[SCAN] tetragonal As₄BeMgSi₂ (I4̄): formation enthalpy = -0.30 eV/atom
[PET-OMat-S (machine-learned potential)] orthorhombic Rh₆Ti₅V (Immm): formation enthalpy = -0.71 eV/atom
[PET-OMat-S (machine-learned potential)] tetragonal Mn₂MoV₁₂W (I4/mmm): formation enthalpy = -0.09 eV/atom
[r2SCAN meta-GGA] monoclinic BaO₃PtSr (C2/m): formation enthalpy = -2.23 eV/atom
[r2SCAN+SOC] monoclinic Al₂Au₂Sc₃Zn₂ (Cm): formation enthalpy = -0.67 eV/atom
[DFT-LDA] triclinic Hf₂Sc₈Zr (P1̄) (remark: doubtful: it includes the strain energy of another functional's geometry): formation enthalpy = 0.09 eV/atom
[DFT (PBEsol)] Ta2WSn (Ama2): formation enthalpy = -0.03 eV/atom
[WC] Tl2HgSiSe4 (I-42m) (remark: doubtful: it includes the strain energy of another functional's geometry): formation enthalpy = -0.36 eV/atom